[r2SCAN] Hf4GaC3 in P63/mmc: formation energy = -0.99 eV atom⁻¹
[r2SCAN] SrPtSn in Pnma: absorptive part of the interband relative permittivity at 3 eV = 11, absorptive part of the interband relative permittivity at 5 eV = 6.9
[r2SCAN] Bi3MgZn2O8 in P-1: C24 = -5.2 GPa, C25 = 1.2 GPa, C26 = -9.2 GPa, C34 = -13.1 GPa, C35 = 29.1 GPa, C36 = -1.5 GPa
[r2SCAN+U] SmCrO3 in Pnma: samarium 5d occupation number per atom = 1.2, occupied Sm 5d band center relative to the valence band maximum = -3.73 eV, chromium 3d occupation number per atom = 4.1, occupied Cr 3d band center relative to the valence band maximum = -2.31 eV, oxygen 2p occupation number per atom = 5.0, occupied O 2p band center relative to the valence band maximum = -3.24 eV
[r2SCAN] FeCo6Ni in Amm2: theoretical density = 9.00 g cm⁻³
[r2SCAN] Ca2MnPt7P3 in I-4m2 (remark: metallic, and in good metals electrons carry most of the heat): B/G = 2.88, longitudinal elastic wave velocity (v_l) = 4.44 km/s, shear-wave speed c_s = 2.16 km/s, average speed of sound = 2.43 km/s, Θ_D = 282 K, minimum lattice thermal conductivity = 0.74 W m⁻¹ K⁻¹
[r2SCAN] Sc2NbNi9 in P4/mmm: modulus of rigidity = 89.1 GPa, Young's modulus E = 230 GPa, Poisson's ratio = 0.29, theoretical density = 8.04 g cm⁻³, incompressibility K = 181 GPa, universal anisotropy index (5G_V/G_R + K_V/K_R − 6) = 0.42
[r2SCAN] Ti2CrAg in P4/mmm: unscreened Drude plasma frequency ħω_p = 3.82 eV, lowest principal unscreened plasma frequency = 3.02 eV, energy of the lowest-lying plasmon = 11.23 eV, quasi-static Q_LSPR (−ε_1/ε_2) at 633 nm = 0.02, solar absorptance at zero transmittance = 43 %, light transmittance τ_v of a 10 nm layer = 21 %